According to r²SCAN, Si substituting for Ga (14-fold site) in ScCoGa3 (Pm-3m) (1 in 18) has an average DOS within approximately ±0.4 eV of the Fermi level of 0.434 states/eV per atom.